Simulation summary

| formula | case | theory | remark | ¹⁷O NMR quadrupolar coupling parameter C_Q [MHz] |
|---|---|---|---|---|
| InGaZnO4 (amorphous, low density, 5.24 g/cm³) | O atom (bonded to 2 In and 1 Ga at 1.83 to 2.19 Å), defect-free, quenched sample 4 | HSE06 on r²SCAN geometries | such values missed their lab check; a learned potential made the glass | 3.44 |
| non-crystalline Ga2O3 | O atom (bonded to 3 Ga at 1.86 to 1.99 Å), defect-free, quenched sample 4 | HSE06 on r²SCAN geometries | such values missed their lab check; a learned potential made the glass | 5.61 |
| amorphous oxide with a metal composition of In:Ga:Zn = 2:1:2 | O atom (bonded to 1 In, 1 Ga and 2 Zn; 3.21 Å from the defect) at interstitial H (charge -1; as H on metal; nearest metals Zn at 1.6 Å, Zn at 1.7 Å, Ga at 2.8 Å, Zn at 3.3 Å and Ga at 3.3 Å) | HSE06 on r²SCAN geometries | such values missed their lab check; a learned potential made the glass; usually not the lowest form at this charge | 2.56 |
| amorphous oxide with a metal composition of In:Ga:Zn = 1:1:2 | O atom (bonded to 1 Ga and 3 Zn; to 1 Ga and 2 Zn without the defect; 2.58 Å from the defect) at an O vacancy holding two H (charge 0; as two H on metals; the missing O was bonded to 1 In, 1 Ga and 2 Zn; nearest metals In at 1.9 Å, Zn at 2.4 Å, Zn at 2.4 Å, Ga at 2.7 Å and Zn at 3.4 Å) | HSE06 on r²SCAN geometries | such values missed their lab check; a learned potential made the glass; includes a lasting rearrangement of the glass | 2.39 |